Calculated properties

| Compound | Space group | Theory | Bulk elastic modulus [GPa] |
|---|---|---|---|
| Sc2CF2 | P-3m1 | r2SCAN | 70 |
| Li5Be2Si2 | P-3m1 | r2SCAN | 54 |
| ThPo4Te | Cmcm | r²SCAN+D4 | 17 |
| LaGdTi2O7 | P21 | r²SCAN+U | 163 |
| In2SiCl6 | Fm-3m | r²SCAN+rVV10 | 22 |
| HgIn4Te3 | P2/c | r²SCAN+rVV10 | 40 |
| Pd8Ge | Cmmm | r2SCAN | 172 |
| NaLi2YP2 | P-3m1 | r²SCAN+rVV10 | 53 |
| NaHoF4 (sodium holmium fluoride) | C2 | r2SCAN | 73 |
| Zn2SbAs | Pca21 | r²SCAN+rVV10 | 66 |
| Be3As2Se2 | I41/amd | r2SCAN | 78 |
| Tl2TiTa2WO11 | C2/c | r2SCAN | 194 |